Computed values

According to r2SCAN+rVV10//rev-vdW-DF2, the reaction Al(CH3)2Cl* → Al(CH3)2* + Cl* on Al-terminated Al3Ta(110) precovered with 8.6 C per nm² (1.4 nm² cell) (remark: the same calculation in rev-vdW-DF2 missed its lab check on clean surfaces' barriers; the layer has a lower arrangement that the search missed; the surface itself rearranges; may include a further rebuilding of the surface; further bonds break past the saddle) has an energy of the activated complex relative to the reactant in the gas phase of -2.92 eV. At the RPBE//rev-vdW-DF2 level, the reaction AlI3* → AlI2* + I* on Al/Rh-terminated RhAl(110) precovered with 5.9 Cl per nm² (1.01 nm² cell) (remark: the saddle has no imaginary mode on a rigid slab) shows an energy of the activated complex relative to the reactant in the gas phase of 0.35 eV. At the optB88-vdW//rev-vdW-DF2 level, the reaction Ru(CO)4* → Ru(CO)3* + CO* on Ru/Si-terminated CsCl-type RuSi(110) precovered with 16.5 Ru per nm² (0.97 nm² cell) (remark: the same calculation in rev-vdW-DF2 missed its lab check on clean surfaces' barriers; the program warned about an electronic state; the top lies below the separated reactants or products) shows an energy of the activated complex relative to the reactant in the gas phase of -5.10 eV. At the r2SCAN+rVV10//rev-vdW-DF2 level, the reaction Ir(CH2CHCH2)(CO)3* → Ir(CH2CHCH2)(CO)2* + CO* on Ir(211) precovered with 7.7 O per nm² (1.82 nm² cell) (remark: the same calculation in rev-vdW-DF2 missed its lab check on clean surfaces' barriers; the top lies below the separated reactants or products) shows an energy of the activated complex relative to the reactant in the gas phase of -3.15 eV. At the optB88-vdW//rev-vdW-DF2 level, SiH3Cl* → SiH3* + Cl* on I-precovered, Si-terminated tetragonal MoSi2(112) (5.6 I/nm²) (periodic surface cell of 1.24 square nanometres) (remark: the same calculation in rev-vdW-DF2 missed its lab check on clean surfaces' barriers; the barrier may be too high, as the path starts above the reactants' lowest state; the surface itself rearranges; the layer rearranges into a higher form than its reference, and a lower one may exist; the search may have missed a lower arrangement of the layer) shows an energy of the activated complex relative to the reactant in the gas phase of 1.24 eV. At the rev-vdW-DF2 level, RuCl2(CO)3* → RuCl(CO)3* + Cl* on Al-terminated RuAl(100) with 14.9 Al/nm² preadsorbed (periodic surface cell of 1.07 square nanometres) (remark: this method missed its lab check on clean surfaces' barriers; the layer is metastable; a lower path, on which other bonds change too, may exist) shows an energy of the activated complex relative to the reactant in the gas phase of -3.70 eV. According to RPBE//rev-vdW-DF2, the reaction CH3CH(CH3)OH* → CH3CH(CH2)OH* + H* on Ru(0001) precovered with 1.3 dmbd per nm² (1.59 nm² cell, dmbd: 2,3-dimethylbutadiene) (remark: any barrier to entering the layer is left out) has an energy of the activated complex relative to the reactant in the gas phase of 1.27 eV. At the RPBE//rev-vdW-DF2 level, the reaction Rh(CH2CHCHCH2)(Cp)* → Rh(CH2CHCCH2)(Cp)* + H* on Rh(111) precovered with 1.9 (Cp) per nm² (periodic surface cell of 1.57 square nanometres) (remark: DFT didn't follow the whole path) shows an energy of the activated complex relative to the reactant in the gas phase of 2.62 eV. At the RPBE//rev-vdW-DF2 level, the step in which adsorbed cyclo[CH2CH2CH2CH2CH2] gives up H to the Al-terminated ZrAl3(110) surface of the D0_23 phase, leaving cyclo[CH2CH2CH2CH2CH]* shows an energy of the activated complex relative to the reactant in the gas phase of 1.58 eV. At the rev-vdW-DF2 level, the reaction Ti(CH3)Cl3* → Ti(CH2)Cl3* + H* on Al-terminated γ-TiAl(110) precovered with 17.5 Al per nm² (periodic surface cell of 1.37 square nanometres) (remark: this method missed its lab check on clean surfaces' barriers; DFT didn't follow the whole path) shows an energy of the activated complex relative to the reactant in the gas phase of -0.04 eV and a transition-state energy relative to that on the clean surface, both referenced to the gas phase of 0.91 eV. At the RPBE//rev-vdW-DF2 level, SiH2I2* → SiHI2* + H* on I-precovered, Si-terminated NbSi2(10-12) (5.2 I/nm²) (periodic surface cell of 1.53 square nanometres) (remark: the surface itself rearranges; any barrier to entering the layer is left out) shows an energy of the activated complex relative to the reactant in the gas phase of 1.38 eV. According to RPBE//rev-vdW-DF2, decomposition of adsorbed Al(CH3CH(CH2)CH3)3 to Al(CH3CH(CH2)CH3)2* + CH3CH(CH2)CH3* on the Al-terminated NiAl(100) slab (remark: the top lies below the separated reactants or products) has an energy of the activated complex relative to the reactant in the gas phase of 0.12 eV. According to RPBE//rev-vdW-DF2, the reaction Ti(CH3)2Cp2* → Ti(CH3)2(Cp)* + (Cp)* on Si-terminated C54-TiSi2(111) precovered with 8.8 Cl per nm² (periodic surface cell of 1.82 square nanometres) (remark: the barrier may be far too high, as the path may not begin at the reactant's lowest pose; the surface itself rearranges; counts from the reactant's rearranged layer; the top may be too high, as its layer is in a higher form than the reactant's; may include a further rebuilding of the surface; a lower path may have been missed; only an estimate, as no saddle converged) has an energy of the activated complex relative to the reactant in the gas phase of 3.14 eV. At the r2SCAN+rVV10//rev-vdW-DF2 level, the reaction HI* → H* + I* on Mo(110) precovered with 2.3 acac per nm² (1.75 nm² cell, acac: acetylacetonate) (remark: the same calculation in rev-vdW-DF2 missed its lab check on clean surfaces' barriers; the layer has a lower arrangement that the search missed; any barrier to entering the layer is left out; the saddle is mainly another motion than the bond's breaking) shows an energy of the activated complex relative to the reactant in the gas phase of -0.17 eV. At the optB88-vdW//rev-vdW-DF2 level, the reaction AlH(CH3)2* → Al(CH3)2* + H* on Al/Ir-terminated IrAl(110) precovered with 7.8 Cl per nm² (1.02 nm² cell) (remark: the same calculation in rev-vdW-DF2 missed its lab check on clean surfaces' barriers; the saddle has no imaginary mode on a rigid slab; the layer rearranges into a higher form than its reference, and a lower one may exist; any barrier to entering the layer is left out; the saddle is mainly another motion than the bond's breaking) shows an energy of the activated complex relative to the reactant in the gas phase of -1.62 eV. According to r2SCAN+rVV10//rev-vdW-DF2, the dissociation of adsorbed Si2H6 into adsorbed SiH3SiH2 and adsorbed H on the Si-terminated (011) surface of PtSi (b < a < c setting) precovered with 5.1 F per nm² (periodic surface cell of 1.58 square nanometres) (remark: the same calculation in rev-vdW-DF2 missed its lab check on clean surfaces' barriers; any barrier to entering the layer is left out) has an energy of the activated complex relative to the reactant in the gas phase of -0.10 eV.